First-principles data

DFT-HSE06 run on N_O near the a-Al2O3/a-In3GaZn2O8 interface, a-In3GaZn2O8 side, 0.1 Å from interface 1, local coordination 1 Al + 1 Ga + 1 In (remark: one site in one model; one charge is only metastable; the glass itself may hold the carrier; includes a wider rearrangement of the stack; not converged with the cell's size; its depth differs with its charge; this method missed its lab check) finished: transition level above valence band of amorphous In3GaZn2O8 (+2/+1) = 2.51 eV, transition level below conduction band of amorphous In3GaZn2O8 (+2/+1) = -0.25 eV, transition level above valence band of amorphous Al2O3 (+2/+1) = 2.34 eV, transition level below conduction band of amorphous Al2O3 (+2/+1) = 3.10 eV
HISS run on Ga on Hf's site near the interface of amorphous HfO2 on amorphous In3GaZn2O8, 0.1 Å into the amorphous In3GaZn2O8 from interface 1, at a site bonded to 6 O (remark: one site in one model; involves a charge at which the stack's own anions bond to each other; the same calculation in HSE06 missed its lab check) finished: transition level above valence band of amorphous In3GaZn2O8 (+1/-1) = 1.76 eV